Simulation summary

Within DD-PBE0 on HSE06 geometries, C on O's site next to W on Hf's site in monoclinic HfO2 [P21/c] (charge -2, spin 1, on the O site with 4 Hf at a mean 2.20 Å, about C1 symmetry, nucleus: Hf with 6 O at 2.08 to 2.30 Å and 1 C at 2.10 Å, 3.88 Å from the atom with the most spin) (remark: hardly checked against measurements for such a metal; the isotropic part lacks core polarization) is found to have a Hf-177 isotropic HFCC of 12.3 MHz and a ¹⁷⁷Hf anisotropic hyperfine parameter b (A∥ = a + 2b) of 1.37 MHz.